Simulation summary

the RPA on a second structure type (on r²SCAN's orbitals) predicts that CuH (space group P6₃mc, No. 186) has a relative energy of the rocksalt phase in the random-phase approximation of 154 meV atom⁻¹.
the RPA on a second structure type (on r²SCAN's orbitals) predicts that wurtzite LiBr (space group P63mc) (type: rock salt) has a relative energy of the rocksalt phase in the random-phase approximation of 4 meV atom⁻¹.
the RPA on a second structure type (on r²SCAN's orbitals) predicts that hexagonal LiI (type: rock salt) has a relative energy of the rocksalt phase in the random-phase approximation of 14 meV atom⁻¹.